{"compound": "trigonal S1 Te1 Ti1", "space_group": "P3m1", "system": "freestanding sheet, layer count 1", "method": "PBE+D3(BJ)", "average nearest-neighbor distance [Å]": 2.525, "geometric thickness (center to center of the outermost atoms) [Å]": 3.160, "cell parameter a [Å]": 3.529}